DFT results

Compound, System, Method, Remark, Φ_(surface+adsorbate) [eV]
bare (0001)-oriented ruthenium surface, "intact adsorbed tBuNH2, adsorption density 0.99 nm⁻²", r²SCAN on r²SCAN+rVV10 geometries, -, 3.72
clean RuAl(110), "intact adsorbed AlHMe2, adsorption density 1.00 nm⁻²", r²SCAN on r²SCAN+rVV10 geometries, "partly dissociated, with a bond stretched by over 18%; at best metastable, as a reacted form is lower", 4.89